DFT results

## Y2Pt6Al (C2/m), (001) surface, 12.0 Å film
optB88-vdW results
remark: doubtful: it includes the strain energy of another functional's geometry
surface energy: 1.08 J/m2

## Hf2NbMoC4 (hafnium niobium molybdenum carbide) (R3m, no. 160), (11-20) surface, 4.8 Å thick
MACE-MPA-0 (machine-learned potential) results
surface energy: 2.80 J/m2

## NaZrS2 (sodium zirconium sulfide) (R-3m, no. 166), (11-20) surface, 5.4 Å thick
LDA results
remark: doubtful: it includes the strain energy of another functional's geometry
surface energy: 0.95 J/m2

## (11-20) BiGaTeO6 surface (P312, no. 149), 5.2 Å thick
HSE06 results
surface energy: 1.00 J/m2

## MgYNiCu intermetallic (F-43m, no. 216), (110) surface, 11.4 Å thick
LDA results
remark: doubtful: it includes the strain energy of another functional's geometry
surface energy: 1.51 J/m2

## Ba2ThCu2S5 (barium thorium copper sulfide) (C2/m, no. 12), (010) surface, 6.1 Å thick
r2SCAN results
surface energy: 0.91 J/m2

## Na2ThAs2 (sodium thorium arsenide) (P-3m1, no. 164), (10-11) surface, 13.7 Å thick
MACE-MPA-0 (machine-learned potential) results
surface energy: 1.06 J/m2

## RuPd2NiGe2 (P42/nmc), (001) surface, 12.7 Å film
PET-OMat-S (machine-learned potential) results
surface energy: 1.08 J/m2

## TlSbO4 (Cmmm), (010) surface, 10.8 Å film
WC results
remark: doubtful: it includes the strain energy of another functional's geometry
surface energy: 0.38 J/m2

## LaY4 intermetallic (R-3m, no. 166), (10-11) surface, 9.2 Å thick
r2SCAN results
surface energy: 1.06 J/m2

## PdCu2 intermetallic (I4/mmm, no. 139), (001) surface, 8.9 Å thick
TM results
remark: doubtful: it includes the strain energy of another functional's geometry
surface energy: 2.21 J/m2

## BaMg3 intermetallic (Fm-3m, no. 225), (110) surface, 16.5 Å thick
HSE06 results
remark: doubtful: it includes the strain energy of another functional's geometry
surface energy: 0.51 J/m2

## NaVF4 (P21/c), (001) surface, 11.0 Å film
PBEsol results
surface energy: 0.50 J/m2

## Ti2IrSi2 (titanium iridium silicide) (P4/mbm, no. 127), (100) surface, 9.1 Å thick
SevenNet-0 (machine-learned potential) results
surface energy: 1.82 J/m2

## V2Pd3 intermetallic (I4/mmm, no. 139), (110) surface, 5.7 Å thick
MEAM (force field) results
surface energy: 2.26 J/m2

## Ca2AgIn intermetallic (Pmma, no. 51), (001) surface, 10.5 Å thick
SevenNet-0 (machine-learned potential) results
surface energy: 0.49 J/m2